formula, case, method, remark, energy relative to the polar orthorhombic Pca2_1 phase [meV per formula unit]
"tetragonal (P42/nmc) ZrO2 with Ge on 6.25% of the cation sites, the dopants occupying adjacent cation planes in turn, normal to the b axis of the polar phase", "no applied stress or strain, modeled with a Zr30Ge2O64 cell", DFT (r2SCAN), the same calculation in r2SCAN+rVV10 missed its lab check, -37.2
tetragonal (P42/nmc) ZrO2 with Gd on 18.8% of the cation sites and compensating vacancies on 4.69% of the O sites, "stress-free, one quasi-random Zr26Gd6O61 cell", DFT (LDA), the same calculation in r2SCAN+rVV10 missed its lab check; the polar phase is strongly distorted; a more distorted form of the stress-free polar phase is lower; nearer to cubic than to tetragonal, -87.2
"Hf0.5Zr0.5O2 in the antipolar Pbca structure, dual-substituted on the cation sublattice with 12.5% Ga and 12.5% Nb", "σ = 0, single SQS configuration, Hf12Zr12Ga4Nb4O64", DFT (r2SCAN), not checked against measurements, 26.7
"gadolinium and titanium co-doped monoclinic Hf0.5Zr0.5O2 (P21/c) on 12.5% and 6.25% of cation sites respectively, with 3.12% of O sites vacant for charge compensation", "σ = 0, single SQS configuration, Hf13Zr13Gd4Ti2O62", DFT-PBEsol, not checked against measurements; the polar phase is strongly distorted, -25.2
"aluminum and scandium co-doped monoclinic HfO2 (P21/c) on 6.25% and 6.25% of cation sites respectively, with 3.12% of O sites vacant for charge compensation", "σ = 0, single SQS configuration, Hf28Al2Sc2O62", HSE06 on r2SCAN+rVV10 geometries, not checked against measurements, -64.3
P42/nmc-phase HfO2 whose cation sites are 3.12% V and whose anion sites are 1.56% N, "σ = 0, single SQS configuration, Hf31VO63N", DFT (LDA), "the same calculation in r2SCAN+rVV10 missed its lab check; the tetragonal cell is distorted, and is tetragonal only on average", 53.7
"Yb-doped m-ZrO2 (P21/c), 6.25 cat% Yb, with 1.56% compensating O vacancies", "σ = 0, single SQS configuration, Zr30Yb2O63", HSE06 on r2SCAN+rVV10 geometries, not checked against measurements, -55.5
"Hf0.5Zr0.5O2 in the antipolar Pbca structure, dual-substituted on the cation sublattice with 12.5% In and 12.5% Nb", "σ = 0, single SQS configuration, Hf12Zr12In4Nb4O64", DFT (LDA), not checked against measurements, -14.5
tetragonal (P42/nmc) HfO2 with N on 9.38% of the anion sites and compensating vacancies on 4.69% of the O sites, "stress-free, Hf32O55N6 cell", DFT (LDA), the same calculation in r2SCAN+rVV10 missed its lab check, -24.4
"aluminum and titanium co-doped monoclinic Hf0.5Zr0.5O2 (P21/c) on 12.5% and 6.25% of cation sites respectively, with 3.12% of O sites vacant for charge compensation", "σ = 0, single SQS configuration, Hf13Zr13Al4Ti2O62", HSE06 on r2SCAN+rVV10 geometries, not checked against measurements; a more distorted form of the stress-free polar phase is lower, -75.1
nonpolar orthorhombic Pbcn polymorph of HfO2 at an Cd cation fraction of 6.25% and a compensating O-vacancy site fraction of 3.12%, "σ = 0, single SQS configuration, Hf30Cd2O62", DFT-PBEsol, not checked against measurements, 106.1
"yttrium and tantalum co-doped tetragonal-phase HfO2 (P42/nmc), at 12.5% and 12.5% of cation sites, respectively", "σ = 0, single SQS configuration, Hf24Y4Ta4O64", DFT (r2SCAN), the same calculation in r2SCAN+rVV10 missed its lab check, 20.7